Crystal, Symmetry, System, Functional, Surface energy [J/m²]
AgF4Na (102), "I4/mcm, #140", -, r²SCAN, 0.42
BaOTe2V2 (001), "P4/mmm, #123", -, r²SCAN+rVV10, 0.57
Cr3NaSe5 (112), "Cmcm, #63", -, r²SCAN, 0.51
Fe6MoTi2 (105), "I41/amd, #141", -, r²SCAN, 2.73
CSSc2 (10-14), "R-3m, #166", -, r²SCAN+rVV10, 1.16
Hf3Co4Pd2In3, I4/mmm, "(001) surface, another cut", r²SCAN, 1.79
CsMn4AsS3, Cmcm, (010) surface, r²SCAN, 0.06
GaSe (310), "I-4, #82", -, r²SCAN+rVV10, 0.53